Computed values

PBE+D3(BJ) run on NbW₂VS₈ [P3m1, No. 156], (0001) biaxial strain, ε = +1.5% finished: calculated band gap = 0.00 eV